Computed values

Calculations on K2Na5AgSe4 (space group Cm, monoclinic) with PBE+D3 yield an electron effective mass of 0.19 m_e.